Calculations on an O atom (bonded to 1 In and 2 Ga; 2.80 Å from the defect) at interstitial H (charge -1; as H on metal; nearest metals Zn at 1.7 Å, In at 1.8 Å, Ga at 2.9 Å, Zn at 3.0 Å and In at 3.2 Å) in amorphous InGaZnO4 with LAK on r2SCAN geometries (remark: such values missed their lab check; a learned potential made the glass; usually not the lowest form at this charge; includes a lasting rearrangement of the glass) yield a ¹⁷O quadrupole coupling C_Q (eQV_zz/h) of 5.44 MHz.